First-principles data

| formula | symmetry | system | functional | remark | result | measured |
|---|---|---|---|---|---|---|
| BiAs5Sb2Se4Te8 | Pm | - | HSE06+D3 | - | calculated band gap 0.49 eV | - |
| orthorhombic InGaAl3As3Sb2 | C222, no. 21 | - | r2SCAN | - | mean electron mass 0.09 m_e | - |
| triclinic Mg4ZnSTeSe3 | P1, no. 1 | - | r2SCAN | - | median energy of the optical transitions 6.383 eV; energy of mixing from Mg4ZnSSe4 and Mg4ZnSTe4 in the P1 structure 15.95 meV/atom | - |
| trigonal MnFeGe (manganese iron germanide) | P31m, no. 157 | Pb_Ge (next to 6 Fe and 3 Mn), substitution level 1/9 | PBEsol | doubtful | net spin moment of the cell 41.61 μB | - |
| orthorhombic SrWO3 (strontium tungsten oxide) | Imma, no. 74 | - | LDA | doubtful: it includes the strain energy of another functional's geometry | energy of formation -2.92 eV/atom | - |
| hexagonal Ca2NCl(11-20) | P63/mmc, no. 194 | 3.6 Å slab | HISS | doubtful: it includes the strain energy of another functional's geometry | surface energy 0.74 J/m2 | - |
| monoclinic Cd2Hg8Se3STe6 | Pm, no. 6 | - | r2SCAN | - | volume 32.7 Å³/atom | - |
| Bi2Te3 | - | neutral Te vacancy (site 3 of 3) in a sheet, 30-atom cell | PBEsol | - | electron affinity 4.13 eV | - |
| tetragonal Pd7In intermetallic | I4/mmm, no. 139 | (100) face, 3.9 Å slab | vdW-DF-cx | - | work function 5.02 eV | - |
| monoclinic BaMgSiS4 | P21/m, no. 11 | Sb_Mg, substitution level 1/4 | MACE-MPA-0 (machine-learned potential) | - | substitution energy 3.31 eV | - |
| hexagonal AuAg2 intermetallic | P-62m, no. 189 | Cu_Au (site 1 of 2), substitution level 1/9 | r2SCAN | - | density of states within about 0.4 eV of the Fermi level 0.259 states/eV per atom | - |
| hexagonal perovskite Ba5Nb4O15 | - | - | r2SCAN+SOC | - | calculated widest gap near the Fermi level 3.177 eV; calculated gap between filled and empty levels 3.177 eV | band gap = 3.85 eV (layered perovskite) |